DFT results

H2S on an otherwise clean W(110) surface (coverage 0.88 per nm², reacted: split into S (on W) and 2 × H (on W), 2 S-H bonds opened) was studied in RPBE (remark: the same calculation in r2SCAN+rVV10 missed its lab check; other products may be lower), where its reactive adsorption energy from the gas (negative if exothermic) equals -3.99 eV.
anatase TiO2 with 5 Ge for Ti in 8 formula units (one quasi-random cell, stress-free) was studied in r2SCAN+rVV10 (remark: this method missed its lab check; these methods wrongly put other TiO2 phases below rutile), where its energy relative to the rutile phase equals 158.4 meV per formula unit.
A C atom (bonded to H, C and N, and to Ru of the surface; one of 2 alike) of intact adsorbed 1,3-dimethylimidazol-2-ylidene on O-precovered Ru(0001) (0.25 ML, hcp sites, 2×2) (adsorbed at an areal density of 0.99/nm²) was studied in r2SCAN on r2SCAN+rVV10 geometries (remark: a bond of the surface opens), where its Bader charge of C (ground state) equals 0.20 e, its Bader charge of C (with the core hole, counting its charge) equals -0.80 e and its adsorbate's gain of Bader electrons with the core hole (which overstates the charge transfer) equals 0.84.
the reaction Ni(iPr-dad)2* → Ni(CH3CH(CH2)NCHCHNCH(CH3)CH3)(iPr-dad)* + H* on Ni-terminated δ-Ni2Si(100) (axes b < a < c) (iPr-dad: 1,4-diisopropyl-1,4-diazabutadiene) was studied in r2SCAN+rVV10//rev-vdW-DF2 (remark: the same calculation in rev-vdW-DF2 missed its lab check; may include the slab's own magnetism; the barrier may be too low, as DFT didn't follow the whole path), where its activation barrier from the adsorbed reactant equals 1.05 eV.
acetic acid adsorbed on hydroxylated wurtzite ZnO(10-10), with 3.0 terminal OH, 3.0 bridging OH and 3.0 H2O per nm² (undissociated, 0.75 molecules/nm²) was studied in rev-vdW-DF2//r2SCAN+rVV10 (remark: not checked against measurements; at best metastable, as a reacted form is lower in r2SCAN+rVV10), where its adsorption energy (negative if bound) equals -0.77 eV.
Within RPBE-D3//r2SCAN+rVV10, EtSH adsorbed on fluorinated anatase TiO2(101), with 5.2 terminal F and 5.2 bridging F per nm² (undissociated, 0.86 molecules/nm²) (remark: not checked against measurements; the gap nearly closes, so it's sensitive to the cell and method) is found to have an adsorption energy (negative if bound) of -0.38 eV.
Within PBEsol on HSE06 geometries, substitutional P on the N site in wurtzite aluminium nitride (P6_3mc) (charge +3, spin 1/2, about C1 symmetry, nucleus: Al with 4 N at 1.87 to 2.01 Å, 3.06 Å from the atom with the most spin) (remark: a lower, rearranged state exists; the isotropic part lacks core polarization) is found to have an isotropic ²⁷Al hyperfine coupling a of 13.2 MHz and an axial ²⁷Al hyperfine coupling b (A∥ = a + 2b) of 1.84 MHz.
Within PBEsol ΔSCF on r2SCAN+rVV10 geometries, a surface Mo atom (bonded to 10 Mo, and to P and Cl of the adsorbate; 0.1 Å above the adsorbate-free surface's top heavy atom) beside reacted PCl3 (split into P (on Mo) and 3 × Cl (on Mo)) on bare Mo(110) surface (adsorbed at an areal density of 0.89/nm²) (remark: its lab check passed, but had no case like this; other products may be lower) is found to have a core-level Mo 3d5/2 binding energy (from the Fermi level, calibrated to one measured line) of 227.83 eV and a core-level Mo 3d5/2 binding-energy shift (relative to the substrate's own line) of -0.07 eV.
Within PBE0-D3(BJ), the gas-phase reaction Ni(CO)3(NCMe) → Ni(CO)2(NCMe) + CO (NCMe: acetonitrile) is found to have a Ni-C distance to the leaving ligand in the reactant of 1.787 Å, a total Wiberg-Mayer bond order to the leaving ligand of 0.69, a relaxed force constant of the bond that breaks of 235 N/m, a Bader charge on the leaving ligand in the reactant of -0.18 e and an electronic dissociation energy to unrelaxed fragments of 172 kJ/mol.
Substitutional Re on the Ti site in titanium disilicide (TiSi2) (Fddd) (a < b < c) was studied in LAK + defect scattering theory (remark: not checked against measurements), where its residual resistivity in the dilute limit (averaged over directions) equals 12.3 μΩ cm per at.%.
Within HSE06, a single vacancy paired with an O interstitial in diamond cubic elemental silicon (Fd-3m) (ground-state configuration in each charge state) is found to have a lowest principal value of the elastic dipole (positive if it expands the crystal) (charge +1, Fermi level at the valence band top) of -11.5 eV, a middle principal value of the elastic dipole (positive if it expands the crystal) (charge +1, Fermi level at the valence band top) of -0.3 eV and a highest principal value of the elastic dipole (positive if it expands the crystal) (charge +1, Fermi level at the valence band top) of 3.5 eV.
an O vacancy near the interface of Hf0.5Zr0.5O2/SiO2 on the (001) surface of Si (2.3 Å into the amorphous SiO2 from interface 3, the second interface of SiO2 with Hf0.5Zr0.5O2, at a site bonded to 2 Si) was studied in HISS (remark: one site in one model; one charge is only metastable; not converged with the cell's size; the same calculation in HSE06 missed its lab check), where its transition level above valence band of Si (+1/0) equals -0.79 eV.
Within r2SCAN+rVV10, one HF molecule on free-standing monolayer h-BN with a triangular nine-atom hole (six B and three N) whose 9 rim atoms each carry one H (in its well within the opening) is found to have a distance of its centre of mass from the sheet's mid-plane of 0.56 Å, a lateral distance of its centre of mass from the defect's centre of 0.96 Å, an angle between the line from the molecule's F to its H and the normal that points away from the sheet of 118 degrees, a Bader charge of the molecule of -0.08 e, a shortest distance from the molecule's H to the sheet's N of 1.70 Å and a F-H bond length in the molecule of 0.972 Å.
Within r2SCAN+rVV10, the reaction O-H* + Si(nPr)(OMe)3 → O-Si(nPr)(OMe)2* + MeOH (Si(nPr)(OMe)3 = trimethoxy(propyl)silane) on methyl-terminated amorphous SiO2 with residual OH (2.8 Si-CH3 and 1.4 OH per nm²), a model of SiOCH (1.45 nm² supercell) (remark: one patch of a glass that a learned potential made; the slab may have a lower form) is found to have a length of the new Si-O bond in the product of 1.64 Å.
cluster of 6 Ta atoms on Cu(111) (lowest-energy structure found, unreacted with the surface) was studied in RPBE (remark: the same calculation in r2SCAN+rVV10 missed its lab check; a larger cell may hold a lower, longer shape), where its binding energy per atom against isolated adatoms (positive if bound) equals 2.38 eV, its energy to detach one atom as an isolated adatom equals 2.74 eV, its energy per atom relative to the bulk metal equals 1.76 eV, its binding energy per atom against free atoms (positive if bound) equals 5.71 eV and its energy to split into adsorbed clusters of 4 and 2 atoms equals 3.36 eV.
Within r2SCAN-D4/SMD//B3LYP-D4 with 12 explicit outer waters, the solution equilibrium [Al(H2O)6]^3+ + C2H3O3^- <=> [Al(C2H3O3)(H2O)4]^2+ + 2 H2O with water as the solvent (ligand, in any protonation state: glycolate) (remark: the same calculation in ωB97M-V/SMD missed its lab check; the method's mean absolute error on like measurements is 1.9 log units) is found to have a log10 of the binding constant at 25 °C of 5.9.
a freestanding (110)-oriented monoclinic HfO2 (P21/c) thin film with a thickness of 8 cation layers (with 5 adsorbed H2O per face in a 38 Å² surface unit cell) was studied in r2SCAN+rVV10 (remark: not checked against measurements), where its mean bond length of OH bound to 3 cations (at the surface) equals 2.23 Å, its mean Bader charge of OH bound to 3 cations (at the surface) equals -0.69 e, its mean Bader charge of H2O bound to no cations (at the surface) equals 0.00 e, its mean bond length of H2O bound to 1 cation (at the surface) equals 2.24 Å and its mean Bader charge of H2O bound to 1 cation (at the surface) equals -0.02 e.
Substitutional Ge on the Zr site paired with a native O interstitial in monoclinic zirconium oxide (P2_1/c) (charge state -2, at the O site coordinated by 3 Zr at 2.05–2.16 Å) was studied in r2SCAN (remark: such values missed their lab check), where its initial-state O 1s binding-energy shift from the perfect crystal (one atom 3.1 Å from the defect's centre) equals -0.64 eV, its initial-state O 1s binding-energy shift from the perfect crystal (one atom 3.2 Å from the defect's centre) equals -0.49 eV, its initial-state O 1s binding-energy shift from the perfect crystal (one atom 3.3 Å from the defect's centre) equals -0.54 eV, its initial-state O 1s binding-energy shift from the perfect crystal (one atom 3.5 Å from the defect's centre) equals -0.53 eV, its initial-state O 1s binding-energy shift from the perfect crystal (one atom 3.6 Å from the defect's centre) equals 0.36 eV and its initial-state O 1s binding-energy shift from the perfect crystal (one atom 4.0 Å from the defect's centre) equals -0.70 eV.
amorphous InGaZnO4 of low density (5.24 g/cm³) was studied in G₀W₀@r2SCAN (remark: a learned potential made the glass; larger cells give narrower gaps), where its calculated gap with tail states equals 3.08 eV.
Within HSE06, an interstitial O2 molecule in 1:2:1 amorphous In-Ga-Zn oxide (ratio In:Ga:Zn) (site next to a void, relaxing at q = 0 to triplet O2 with one O–Zn bond of 2.32 Å and no metal bond on the other O) (remark: a learned potential made the glass; not checked against measurements, and a related check on crystals missed; one site in one model) is found to have an effective correlation energy U of 0.49 eV.
Si-doped t-HfO2 (P42/nmc) with 6.25% cation substitution and 1.56% of O sites vacant, the vacancies left uncompensated (fully relaxed, single Hf30Si2O63 SQS) was studied in r2SCAN+rVV10 (remark: this method missed its lab check; the tetragonal cell is distorted, and is tetragonal only on average), where its energy relative to the polar Pca21 phase equals -5.7 meV per formula unit.
Within RPBE-D3//r2SCAN+rVV10, HBr-adsorbed hydroxylated bixbyite Y2O3 (111) surface, 3.1 bridging OH groups/nm² (coverage 0.52 per nm², reacted: split into Br (on Y) and H (on O), 1 Br-H bond opened) (remark: not checked against measurements; other products may be lower) is found to have a reactive adsorption energy from the gas (negative if exothermic) of -2.67 eV.
Within RPBE on r2SCAN geometries, W on Ta's site in TaN (P-6m2) (rich limits set by the pure elements or spontaneous vacancies, ignoring other compounds) (remark: not checked against measurements) is found to have a solution energy (Ta-rich, W from bulk W) of 1.62 eV and a solution energy (N-rich, W from bulk W) of -0.27 eV.
Within r2SCAN+rVV10, C-doped m-ZrO2 (P21/c), 12.5 cat% C (fully relaxed, single Zr28C4O64 SQS) (remark: not checked against measurements) is found to have a mean optical permittivity of 4.50.